- SrCaO2 (space group I41/amd): DFT (PBEsol) shear modulus (Hill average) 67.31 GPa, Young's modulus (Hill average) 165.9 GPa, elastic constant C11 200.2 GPa, elastic constant C12 51.33 GPa, elastic constant C13 53.98 GPa, elastic constant C33 210.5 GPa
- AgCuO2(001) (space group P21/c), 4.8 Å film: DFT (PBEsol) surface energy 0.80 J/m2
- Pd3Cu5 (space group Cmmm), neutral Cu vacancy (site 2 of 3), 32-atom cell, Cu-rich: DFT (PBEsol) formation energy 1.42 eV
- Sc3InGa4O12 (space group C2/m): MACE-MPA-0 (machine-learned potential) transverse speed of sound in a polycrystal 3.834 km/s, elastic Debye temperature 564.6 K
- Sb2SSeI2 (space group Pm), sheet, 2 layers: TASK mean electron effective mass 0.39 m_e
- RhClI2, two-dimensional structure: r2SCAN meta-GGA calculated widest gap near the Fermi level 1.458 eV, calculated gap between filled and empty levels 1.458 eV
- FrAgSnCl6 (space group P312): SOGGA (remark: doubtful) hole mass (harmonic mean over directions) 6.197 m_e
- Sr2SiGeS6 (space group Fm-3m): HSE06 hybrid DFT calculated band gap 0.00 eV
- Pd4AuZn5(110) (space group P4/mmm), 6.1 Å film: r²SCAN+rVV10+SOC (remark: doubtful) density of states within about 0.2 eV of the Fermi level 0.283 states/eV per atom
- CdZn2S3(100) (space group Imm2), 3.9 Å film: HISS electron affinity 3.05 eV
- ZrNi3Ge2 (space group P63/mmc), Hf replacing Zr (Hf_Zr), 1 in 6: HSEsol density of states within about 0.4 eV of the Fermi level 0.430 states/eV per atom
- Ta5W4 (space group I4/mmm): PET-OMAD-S (machine-learned potential) lowest optical phonon at the zone centre (negative if imaginary) 85.18 cm⁻¹